First-principles data

Calculations on SnGeSi4 (space group Cm) with r2SCAN yield a mean density of states in a window of roughly ±0.4 eV centred on E_F of 0.029 states/eV per atom.